First-principles data

Be4C2NSc [R3m]; r²SCAN; bulk modulus B 202 GPa
C8CsP4Se8Ta16 [P-6m2]; r²SCAN; bulk modulus B 61 GPa
ScPd7 [I4/mmm]; r²SCAN; bulk modulus B 171 GPa
SeO2 [Pbcm]; r2SCAN+rVV10; bulk modulus B 31 GPa
ClCu2HIrLa4Si3 [R3m]; GGA-PBEsol; bulk modulus B 80 GPa
Ge2Re [C2/m]; r²SCAN; bulk modulus B 172 GPa
InMg2O6Sb [R3]; r2SCAN+rVV10; bulk modulus B 159 GPa
wurtzite-derived N3PZn2; r²SCAN; bulk modulus B 195 GPa